formula  case  method  remark  result
a 3-layer stack of MoSe2 in AbA CaC AbA stacking  sites lettered from the bottom, anions in capitals, doped by two symmetric gates, carriers at 300 K, atoms held fixed  rev-vdW-DF2  not checked against measurements  fraction of carriers in layer 1 from the bottom at a hole density of 3×10¹³ cm⁻² 0.25; fraction of carriers in layer 2 from the bottom at a hole density of 3×10¹³ cm⁻² 0.50; fraction of carriers in layer 3 from the bottom at a hole density of 3×10¹³ cm⁻² 0.25; fraction of carriers in layer 1 from the bottom at a hole density of 1×10¹³ cm⁻² 0.22; fraction of carriers in layer 2 from the bottom at a hole density of 1×10¹³ cm⁻² 0.55; fraction of carriers in layer 3 from the bottom at a hole density of 1×10¹³ cm⁻² 0.22
AbbA-BccB-CaaC-stacked 3-layer InSe  sites labeled bottom to top, uppercase for anions, carriers induced equally by top and bottom gates, Fermi-Dirac occupations at 300 K, frozen geometry  rev-vdW-DF2  not checked against measurements  fraction of carriers in layer 1 from the bottom at a hole density of 3×10¹³ cm⁻² 0.29; fraction of carriers in layer 2 from the bottom at a hole density of 3×10¹³ cm⁻² 0.43; fraction of carriers in layer 3 from the bottom at a hole density of 3×10¹³ cm⁻² 0.29; fraction of carriers in layer 1 from the bottom at a hole density of 1×10¹³ cm⁻² 0.27; fraction of carriers in layer 2 from the bottom at a hole density of 1×10¹³ cm⁻² 0.46; fraction of carriers in layer 3 from the bottom at a hole density of 1×10¹³ cm⁻² 0.27
a 4-layer stack of WS2 in AbA BcB AbA BcB stacking  sites lettered from the bottom, anions in capitals, doped by two symmetric gates, carriers at 300 K, atoms held fixed  rev-vdW-DF2  not checked against measurements  fraction of carriers in layer 1 from the bottom at a hole density of 3×10¹³ cm⁻² 0.16; fraction of carriers in layer 2 from the bottom at a hole density of 3×10¹³ cm⁻² 0.35; fraction of carriers in layer 3 from the bottom at a hole density of 3×10¹³ cm⁻² 0.31; fraction of carriers in layer 4 from the bottom at a hole density of 3×10¹³ cm⁻² 0.18; fraction of carriers in layer 1 from the bottom at a hole density of 1×10¹³ cm⁻² 0.12; fraction of carriers in layer 2 from the bottom at a hole density of 1×10¹³ cm⁻² 0.41
an antiparallel bilayer of HfS2 in AbC AcB stacking  sites lettered from the bottom, anions in capitals, doped by two symmetric gates, carriers at 300 K, atoms held fixed  LDA  not checked against measurements  fraction of carriers in layer 1 from the bottom at a hole density of 3×10¹³ cm⁻² 0.56; fraction of carriers in layer 2 from the bottom at a hole density of 3×10¹³ cm⁻² 0.44; fraction of carriers in layer 1 from the bottom at a hole density of 1×10¹³ cm⁻² 0.63; fraction of carriers in layer 2 from the bottom at a hole density of 1×10¹³ cm⁻² 0.37; fraction of carriers in layer 1 from the bottom at a hole density of 0.3×10¹³ cm⁻² 0.70; fraction of carriers in layer 2 from the bottom at a hole density of 0.3×10¹³ cm⁻² 0.30
antiparallel MoS2/WS2 van der Waals bilayer with stacking sequence AbA/CbC (bottom layer first)  stacking listed bottom to top, anions in uppercase, strained to a common in-plane lattice constant, symmetric dual-gate doping, electronic temperature 300 K, fixed atomic positions  rev-vdW-DF2 with spin-orbit coupling  not checked against measurements  fraction of carriers in layer 1 from the bottom at a hole density of 3×10¹³ cm⁻² 0.42; fraction of carriers in layer 2 from the bottom at a hole density of 3×10¹³ cm⁻² 0.58; fraction of carriers in layer 1 from the bottom at a hole density of 1×10¹³ cm⁻² 0.41; fraction of carriers in layer 2 from the bottom at a hole density of 1×10¹³ cm⁻² 0.59; fraction of carriers in layer 1 from the bottom at a hole density of 0.3×10¹³ cm⁻² 0.41; fraction of carriers in layer 2 from the bottom at a hole density of 0.3×10¹³ cm⁻² 0.59
a 3-layer stack of MoS2 in AbA BcB AbA stacking  sites lettered from the bottom, anions in capitals, doped by two symmetric gates, carriers at 300 K, atoms held fixed  LDA  not checked against measurements  fraction of carriers in layer 1 from the bottom at a hole density of 3×10¹³ cm⁻² 0.21; fraction of carriers in layer 2 from the bottom at a hole density of 3×10¹³ cm⁻² 0.57; fraction of carriers in layer 3 from the bottom at a hole density of 3×10¹³ cm⁻² 0.21; fraction of carriers in layer 1 from the bottom at a hole density of 1×10¹³ cm⁻² 0.20; fraction of carriers in layer 2 from the bottom at a hole density of 1×10¹³ cm⁻² 0.60; fraction of carriers in layer 3 from the bottom at a hole density of 1×10¹³ cm⁻² 0.20
a 3-layer stack of BN in Ab Bc Ab stacking  sites lettered from the bottom, anions in capitals, doped by two symmetric gates, carriers at 300 K, atoms held fixed  rev-vdW-DF2 with spin-orbit coupling  not checked against measurements  fraction of carriers in layer 1 from the bottom at a hole density of 3×10¹³ cm⁻² 0.47; fraction of carriers in layer 2 from the bottom at a hole density of 3×10¹³ cm⁻² 0.07; fraction of carriers in layer 3 from the bottom at a hole density of 3×10¹³ cm⁻² 0.47; fraction of carriers in layer 1 from the bottom at a hole density of 1×10¹³ cm⁻² 0.46; fraction of carriers in layer 2 from the bottom at a hole density of 1×10¹³ cm⁻² 0.07; fraction of carriers in layer 3 from the bottom at a hole density of 1×10¹³ cm⁻² 0.46